Mo3Si (Pm-3n), interstitial Pt | r2SCAN (remark: not checked against measurements; a lower, disordered structure isn't counted) | E<sub>sol</sub>(Pt) vs. bulk Pt 5.81 eV
ScAl (Pm-3m, cubic), indium incorporated on the aluminum sublattice | PBEsol on r2SCAN geometries (remark: not checked against measurements) | In impurity formation energy, referenced to bulk In and bulk Al 0.12 eV
interstitial Rh in a bond-switching model of normal-density amorphous SiO<sub>2</sub>, charge -1, Fermi level at mid-gap, mean over cells' lowest sites | DD-PBE0 on r2SCAN geometries (remark: not checked against measurements; the glass is a bond-switching model) | E<sub>sol</sub> (ref. free Rh atom) 1.97 eV
amorphous SiO_x (x = 1.5) in a supercell of composition Si<sub>44</sub>O<sub>66</sub>, one N2 molecule, at one cell's lowest site, centred 3.29 Å from the nearest atom of the undisturbed glass, closest contact N to O 3.18 Å | rev-vdW-DF2 on r2SCAN+rVV10 geometries (remark: not checked against measurements; the glass is a bond-switching model) | ΔE<sub>sol</sub> (free gas → dissolved state, negative if exothermic) -0.31 eV
RuAl (Pm-3m, cubic), I at a vacancy trap on the Al sublattice, I next to 8 Ru and 6 Al, including the vacancy's formation, I taken from HI with release of H2, removed Al referred to the pure element | r2SCAN+rVV10 on rescaled r2SCAN geometries (remark: not checked against measurements) | dissolution energy neglecting zero-point vibrations 3.24 eV | zero-point-corrected dissolution energy (zero-point term from r²SCAN) 3.26 eV
TiSi (Pnma, orthorhombic), interstitial silver | RPBE on r2SCAN geometries (remark: not checked against measurements; it pushes an atom of Si off its site) | E<sub>sol</sub>(Ag) vs. bulk Ag 4.92 eV
TiAl<sub>3</sub> (I4/mmm, tetragonal), potassium incorporated on the aluminum sublattice, the lowest of the inequivalent sites, rich limits set by the pure elements or spontaneous vacancies, ignoring other compounds | RPBE on r2SCAN geometries (remark: not checked against measurements) | heat of solution of bulk potassium at the Ti-rich limit 4.37 eV | heat of solution of bulk potassium at the Al-rich limit 4.89 eV
an extra Ag atom in amorphous Ta2O5, charge +2, Fermi level at mid-gap, mean over cells' lowest sites | DD-PBE0 on r2SCAN geometries (remark: not checked against measurements; a learned potential made the glass) | E<sub>sol</sub> (ref. free Ag atom) -0.93 eV